## InAlO3 (P63/mmc, no. 194), H_i defect
the study of a defect (r2SCAN, against HSE06's band edges) results
ΔHf of the defect at EF = E_VBM + Eg/2 in its most favorable growth limit: 0.67 eV

## cubic diamond (carbon), Fe_C defect
the study of a defect (r2SCAN, against HSE06's band edges) results
ΔHf of the defect at EF = E_VBM + Eg/2 in its most favorable growth limit: 6.42 eV

## Sc2TeS2 (Immm, no. 71), Fe_i defect
the study of a defect (r2SCAN+rVV10, against HSE06's band edges) results
ΔHf of the defect at EF = E_VBM + Eg/2 in its most favorable growth limit: 0.52 eV
interstitial formation energy at mid-gap (elemental reference): 0.52 eV

## ZnInGaO4 (indium gallium zinc oxide) (R3m, no. 160), Fe_Ga defect
the study of a defect (r2SCAN, against HSE06's band edges) results
ΔHf of the defect at EF = E_VBM + Eg/2 in its most favorable growth limit: 0.09 eV

## ZnBeS2 (R3m), Ag on Be's site
the study of a defect (r2SCAN, against HSE06's band edges, with one trapped carrier's self-interaction removed) results
ΔHf of the defect at EF = E_VBM + Eg/2 in its most favorable growth limit: -0.41 eV
E_form (lowest-energy defect site, midgap EF, growth conditions favouring the defect): -0.41 eV

## 10H-silicon carbide (P3m1, no. 156), Ga_Si defect
the study of a defect (r2SCAN, against HSE06's band edges) results
ΔHf of the defect at EF = E_VBM + Eg/2 in its most favorable growth limit: 1.33 eV

## PtN2 (Pa-3), W on Pt's site
the study of a defect (r2SCAN, against HSE06's band edges) results
ΔHf of the defect at EF = E_VBM + Eg/2 in its most favorable growth limit: 2.85 eV

## In3GaSb4 (P-43m, no. 215), Ni_i defect
the study of a defect (r2SCAN+rVV10, against HSE06's band edges) results
ΔHf of the defect at EF = E_VBM + Eg/2 in its most favorable growth limit: 2.00 eV
interstitial formation energy at mid-gap (elemental reference): 1.46 eV

## CaTi2O5 (Pmmn, no. 59), Al_Ti defect
the study of a defect (r2SCAN, against HSE06's band edges) results
ΔHf of the defect at EF = E_VBM + Eg/2 in its most favorable growth limit: 1.36 eV

## As2Te2Se (R-3m, no. 166), Sn_As defect
the study of a defect (r2SCAN+rVV10, against HSE06's band edges) results
ΔHf of the defect at EF = E_VBM + Eg/2 in its most favorable growth limit: 0.42 eV

## InAsSe3 (Cmc21, no. 36), Fe_i defect
the study of a defect (r2SCAN+rVV10, against HSE06's band edges) results
ΔHf of the defect at EF = E_VBM + Eg/2 in its most favorable growth limit: 1.38 eV
interstitial formation energy at mid-gap (elemental reference): 0.77 eV

## Be2SnSiP4 (I-4), interstitial O
the study of a defect (r2SCAN, against HSE06's band edges) results
ΔHf of the defect at EF = E_VBM + Eg/2 in its most favorable growth limit: 2.88 eV
interstitial formation energy at mid-gap (elemental reference): -2.09 eV

## La3Ga5HfO14 (P321, no. 150), Li_i defect
the study of a defect (r2SCAN, against HSE06's band edges, with one trapped carrier's self-interaction removed) results
ΔHf of the defect at EF = E_VBM + Eg/2 in its most favorable growth limit: 0.93 eV
interstitial formation energy at mid-gap (elemental reference): -1.42 eV

## chalcopyrite CuBSe2, vanadium on the boron site
the study of a defect (r2SCAN, against HSE06's band edges) results
ΔHf of the defect at EF = E_VBM + Eg/2 in its most favorable growth limit: 1.72 eV

## BaGa2Sb2 (Pnma), interstitial O
the study of a defect (r2SCAN+rVV10, against HSE06's band edges) results
ΔHf of the defect at EF = E_VBM + Eg/2 in its most favorable growth limit: 0.88 eV
interstitial formation energy at mid-gap (elemental reference): -2.73 eV

## delta-tungsten trioxide, Mg_i defect
the study of a defect (r2SCAN, against HSE06's band edges) results
ΔHf of the defect at EF = E_VBM + Eg/2 in its most favorable growth limit: -1.62 eV
interstitial formation energy at mid-gap (elemental reference): -5.99 eV